Computed values

luzonite Ga₃AlAs₄ (P4̄3m), Tiᵢ center, an ordered alloy, with the pure elements as reservoirs by rev-vdW-DF2 with HSE06 band edges (remark: a lower state may be missing; not checked against measurements) → defect formation energy with E_F halfway between the VBM and CBM 1.72 eV, equilibrium charge state for a mid-gap Fermi level 1 e
InN, Kᵢ center, with the pure elements as reservoirs by DFT-HSE06 (remark: an unsure finite-size correction; a lower state may be missing; not checked against measurements) → defect formation energy with E_F halfway between the VBM and CBM 3.12 eV, equilibrium charge state for a mid-gap Fermi level 1 e, formation energy (charge +1, Fermi level at VBM) 2.78 eV
tetragonal BaTiO3 (P4mm), Pb on Ba's site, with the pure elements as reservoirs by r²SCAN with HSE06 band edges (remark: the perfect host is probably unstable at 0 K; not checked against measurements) → defect formation energy with E_F halfway between the VBM and CBM 4.34 eV, equilibrium charge state for a mid-gap Fermi level 0.00 e
Bi₃SbTe₆ (R3̄m), Hᵢ center, an ordered alloy, with the pure elements as reservoirs by r²SCAN+rVV10 with HSE06 band edges (remark: a lower state may be missing; not checked against measurements) → defect formation energy with E_F halfway between the VBM and CBM 0.82 eV, equilibrium charge state for a mid-gap Fermi level 1 e